First-principles data

| Formula | Symmetry | Method | Remark | Mixing energy relative to ZnAl2Se4 and ZnAl2S4 in the P-42m structure [meV per atom] |
|---|---|---|---|---|
| ZnAl2Se3S | Cm | PBEsol+D3 | doubtful: it includes the strain energy of another functional's geometry | 4.911 |